Computed values

reaction RuCp2* → Ru(cyclo[CCHCHCHCH])(Cp)* + H* on Ru(10-15) precovered with 8.9 CO per nm², simulation cell of 1.69 nm² in the surface plane | harmonic transition-state theory on r2SCAN+rVV10//rev-vdW-DF2 (remark: the same calculation in rev-vdW-DF2 missed its lab check on clean surfaces' barriers; an adsorbate's ring lies on the surface, and has nearly left its metal; may be too fast, as any rise to the separated fragments isn't counted) | log10 of the forward rate constant in s⁻¹ at 200 °C 3.1 | log10 of the forward rate constant in s⁻¹ at 300 °C 4.9 | log10 of the forward rate constant in s⁻¹ at 400 °C 6.2
4H-carborundum, P_Si–C_Si, 4H polytype, charge 0, spin 1/2, on the quasi-cubic site of Si and the quasi-cubic site of Si, about C1 symmetry, nucleus: P with 4 C at 1.71 to 1.84 Å, part of the defect, 3.53 Å from the atom with the most spin | HSE06 (remark: this charge is never the stable one) | ∫(ρ↑ − ρ↓) dV over the atom's Voronoi cell 0.004 electrons | integrated d spin density inside the atomic PAW sphere 0.003 electrons
clean Ir(111), band of the rock of SiH2 bonded to three Ir (mixed with the symmetric Ir-Si stretch of SiH2 bonded to three Ir; one mode per cell) at the reacting site before the step SiH3* → SiH2* + H* (earlier: SiH4 dissociates at its bond to H), lateral cell size 1.0 nm² | r2SCAN+rVV10 (remark: such values missed their lab check in r2SCAN+rVV10; one H had left the Si atom beforehand, which the equation doesn't show) | harmonic vibrational wavenumber ν̃ 440 1/cm
gas-phase protolysis Ni(CH2CHCH2)Cp + CH3CH(CH3)OH → Ni(CH3CH(CH3)O)Cp + CH3CHCH2 | ωB97X-D3(BJ) (remark: spin-contaminated) | entropy change from separated reactants to the transition state on the singlet potential energy surface at 298 K and 1 bar -184.8 J/(mol K) | ZPE contribution to ΔH‡ relative to the separated reactants on the singlet surface -9.0 kJ/mol
rock salt ZnO with Na on 25% of the cation sites and Al on 25% of the cation sites, stress-free, one quasi-random Zn24Na12Al12O48 cell | LDA (remark: the same calculation in HSE06 missed its lab check) | calculated Eg (counting any defect levels) 2.14 eV
silyl-transfer reaction InCl3 + Si2Cl6 → In(SiCl3)Cl2 + SiCl4 in the gas phase | transition-state theory with Eckart tunneling on ωB97M-V//ωB97X-D3(BJ) (remark: not checked against measurements) | log₁₀[k∞(100 °C)/(cm³ molec⁻¹ s⁻¹)] -34.5 | log₁₀[k∞(200 °C)/(cm³ molec⁻¹ s⁻¹)] -30.5 | log₁₀[k∞(300 °C)/(cm³ molec⁻¹ s⁻¹)] -27.9 | log₁₀[k∞(400 °C)/(cm³ molec⁻¹ s⁻¹)] -26.0
vapor-phase ligand metathesis of SiH2I2 with AlI3 giving SiHI3 and AlHI2 | transition-state theory with Eckart tunneling on PBE0-D3(BJ)//ωB97X-D3(BJ) (remark: not checked against measurements) | log₁₀[k∞(100 °C)/(cm³ molec⁻¹ s⁻¹)] -23.5 | log₁₀[k∞(200 °C)/(cm³ molec⁻¹ s⁻¹)] -22.0 | log₁₀[k∞(300 °C)/(cm³ molec⁻¹ s⁻¹)] -21.0 | log₁₀[k∞(400 °C)/(cm³ molec⁻¹ s⁻¹)] -20.3
α-gallium mononitride, Sc_Ga–Mn_Ga, charge +1, spin 3/2, about Cs symmetry, nucleus: Ga with 4 N at 1.93 to 1.97 Å, 3.19 Å from the atom with the most spin, mean of 2 alike | HSE06 (remark: the isotropic part lacks core polarization) | ⁶⁹Ga isotropic hyperfine coupling 28.0 MHz | ⁶⁹Ga anisotropic hyperfine parameter b (A∥ = a + 2b) 1.97 MHz
wet-etch step in which aqueous OH⁻ breaks the Al-P bond of the AlP cluster model Al(OH)2(H2O)-PH2, hydrolysis in 1 M etchant with 3 extra explicit solvent waters | ωB97M-V/SMD//B3LYP-D4 (remark: this method missed its lab check; in ωB97M-V/SMD it lies below a neighboring minimum, so is no barrier from that side; includes the metal's uptake of water; the metal may hold too few waters) | ΔG‡(TS2, H transfer) measured from the separated reactants at 25 °C -61.4 kJ/mol
CO adsorbed on GaAs(110), with one OH on each top Ga and one H on each top As, coverage 0.74 per nm², reacted: CHO2 (with OH from the surface, on Ga) | rev-vdW-DF2//r2SCAN+rVV10 (remark: not checked against measurements; the surface is metastable, as it has a lower form; other products may be lower) | adsorption energy of the reacted state relative to the gas-phase molecule (negative if exothermic) -1.08 eV
SiH4* → SiH3* + H* step on a CoSi(100) slab with Co/Si termination and 3.2 Me-amd per nm² already adsorbed, 1.56 nm² cell, Me-amd: N,N'-dimethylacetamidinate | harmonic transition-state theory on r2SCAN+rVV10//rev-vdW-DF2 (remark: the same calculation in rev-vdW-DF2 missed its lab check on clean surfaces' barriers; it may split as it lands; the layer has a lower arrangement that the search missed; the slab's lower magnetic state isn't used) | log10 of the forward rate constant in s⁻¹ at 200 °C 9.5 | log10 of the forward rate constant in s⁻¹ at 300 °C 10.2 | log10 of the forward rate constant in s⁻¹ at 400 °C 10.7
2H-aluminium nitride, V_Al–Ge_Al, charge -1, spin 1/2, about Cs symmetry, nucleus: Al with 4 N at 1.89 to 1.91 Å, 2.79 Å from the atom with the most spin | PBEsol on HSE06 geometries (remark: the isotropic part lacks core polarization) | isotropic hyperfine parameter a for ²⁷Al 4.90 MHz | ²⁷Al dipolar hyperfine coupling b (A∥ = a_iso + 2b) 0.43 MHz
cubic diindium trioxide, H_i–C_O, total spin moment of 1 μB in the 0 charge state and 0 μB in the -1 charge state | r2SCAN (remark: one charge is never the lowest (negative U); the host also self-traps holes; such energies were too low in their lab check) | Eem for hole capture at q = -1 (vertical, if radiative) 0.91 eV
single Ni adatom at a triangular-microfacet step edge (B step) on the (0001) face of Mg | transition-state theory on r2SCAN+rVV10 (remark: this method missed its lab check on barriers; the adatom is metastable, as it's lower once it enters or rearranges the surface; the prefactor is assumed, and may be tenfold off; only a scale, as the barrier is under 3 kT) | exchange rate per path for step descent at 25 °C 7.5e+11 s⁻¹ | exchange rate per path for step descent at 100 °C 9.7e+11 s⁻¹ | exchange rate per path for step descent at 250 °C 1.3e+12 s⁻¹ | exchange rate per path for step descent at 400 °C 1.5e+12 s⁻¹
alpha-Al2O3 in R-3c, Re on Al's site, charge +1, spin 3/2, about C3 symmetry, nucleus: Al with 6 O at 1.84 to 1.99 Å, 3.56 Å from the atom with the most spin, mean of 3 alike | HSE06 (remark: the isotropic part lacks core polarization) | isotropic hyperfine parameter a for ²⁷Al 4.48 MHz | ²⁷Al dipolar hyperfine coupling b (A∥ = a_iso + 2b) 0.74 MHz
clean InP(110) surface, C atom (bonded to 3 H and C; one of 2 alike) of intact adsorbed iPrOH, surface concentration Γ = 0.68 nm⁻² | HSE06 ΔSCF on r2SCAN+rVV10 geometries (remark: its lab check passed, but had no case like this) | binding energy Eb of the carbon 1s level with respect to the vacuum level of the surface without adsorbates (calibrated to one measured line) 290.00 eV